formula & method & interfacial separation [Å] \\
\hline
Rh(111) on top of W$_{2}$C(111) & r²SCAN+rVV10 & 1.61 \\
Zn(0001) on top of Hf-terminated SrHfO$_{3}$(010) & r²SCAN+rVV10 & 2.50 \\
Pd(001) on top of brookite-structured TiO$_{2}$(110) & r²SCAN+rVV10 & 1.86 \\
CuAu(101) on top of Nb$_{2}$O$_{5}$(100) & r²SCAN+rVV10 & 2.10 \\